Crystal, Symmetry, Case, lab value, Functional, Remark, Calculated band gap [eV]
samarium bismuth tungsten oxide (SmBiW₂O₉), Pnma, using the r²SCAN-relaxed structure, -, mTASK, 4f levels left out, 4.10
antifluorite potassium sulphide, -, -, -, HSE06+D3, -, 3.50
ferroelectric lithium tantalate, -, -, band gap 4.7 eV, PBE0, -, 6.19
Rb₃Ta₂AsS₁₁, Cc, -, "optical gap 2.21 eV (powder, electronic absorption spectroscopy)", r²SCAN, -, 2.16
CuInTe2, I-42d, -, "band gap 0.95 eV (chalcopyrite, 298 K)", r²SCAN0, -, 1.95
Ca10Ge16B6O51, Pba2, -, -, PBE0, -, 5.74
AlCl3, C2/m, -, -, r²SCAN0, -, 8.01
CdMoTeO6, P-421m, on the r2SCAN+rVV10 structure, band gap 3.59 eV (tetragonal), an optimally tuned hybrid with spin-orbit coupling, -, 4.88